Calculated properties

We ran WC on Bi1 O6 Pb2 Ta1 in P4/mmm and found that its density of states within about 0.2 eV of the Fermi level is 0.181 states/eV per atom.

We ran r²SCAN+D3(BJ) on C2H3AuClN in P2_1/m (under 1 GPa pressure) and found that its lowest optical phonon at the zone centre (negative if imaginary) is 27.55 cm⁻¹.